According to DFT-PBE, hexagonal CrN3Sr3 (P6_3/m, no. 176) (+3% uniaxial strain along [1-100]) has a mean transverse strain of -0.462 %. At the DFT-PBEsol level, orthorhombic ordered Sn0.5Si0.5O2 (C222_1, no. 20) (-1% biaxial strain in the (001) plane) shows an energy relative to the unstrained cell of 0.417 meV/atom and a mean in-plane stress, positive in tension of -0.211 GPa. According to DFT (LDA), rhombohedral ordered In0.5Ga0.5P0.5As0.5 (R3m, no. 160) has an energy of formation of -0.28 eV per atom. According to DFT-PBEsol, hexagonal MnMo3P4 (P-6m2, no. 187) (at 5 GPa) has a net moment of 0.00 μB per atom. According to AM05, orthorhombic ordered Ta0.5Nb0.5P (Imm2, no. 44) (+4.5% shear strain between [010] and [100]) has a calculated band gap of 0.00 eV. According to DFT (r2SCAN), monoclinic Ba2LaNbO6 (C2/m, no. 12) (-0.75% biaxial strain in the (010) plane) has a lattice constant a of 10.45 Å, a lattice constant b of 6.129 Å, a lattice constant c of 6.122 Å, a density of 6.242 g/cm³, a mean distance to the nearest neighbour of 2.171 Å and a shortest distance from La to its first shell of neighbours of 2.370 Å. According to DFT (LDA), monoclinic MoSe6Zr2 (C2/m, no. 12) (remark: not the ground state) has a density of states within about 0.2 eV of the Fermi level of 0.662 states/eV per atom and a largest spin moment on one atom of 0.001 μB. According to PBE+D3(BJ), trigonal ordered W0.5Mo0.5SSe (P3m1, no. 156) (+1% biaxial strain in the (0001) plane, other dimensions held) has a hole mass (harmonic mean over directions) of 0.728 m_e. According to HSE06@PBE, cubic HfO2 has a calculated smallest direct gap of 5.499 eV. Measurements on HfO2 (phase not stated) find a smallest direct gap of 5.9 eV. According to DFT-PBE, trigonal ordered BaHf0.5Zr0.5Te3 (P-3m1, no. 164) (at 3 GPa) has a volume of 32.4 Å³ per atom. According to PBE0@PBE, an atomically thin sheet of BrHfN (+3% biaxial strain in its plane) has an electron affinity of 3.65 eV. According to DFT-PBEsol, AgAu3O2 (R-3m) has a lowest optical phonon at the zone centre (negative if imaginary) of 60.49 cm⁻¹. At the DFT-PBE level, μ-Nb7Ni6 shows a density of states within about 0.4 eV of the Fermi level of 1.046 states/eV per atom. According to DFT-PBE, α-NiS (P63/mmc) (+0.75% uniaxial strain along [1-100]) has a mean transverse strain of -0.313 %. At the vdW-DF-cx level, w-BN (-0.8% biaxial strain in the (11-20) plane) shows a calculated band gap of 5.16 eV. Experimentally, unstrained BN (hexagonal, P63/mmc) has a band gap of 5.96 eV (indirect). At the PET-OMAD-S (machine-learned potential) level, orthorhombic N6Ta3VW2 (Pmm2, no. 25) (remark: without LO-TO splitting) shows a top optical phonon of 634 cm⁻¹.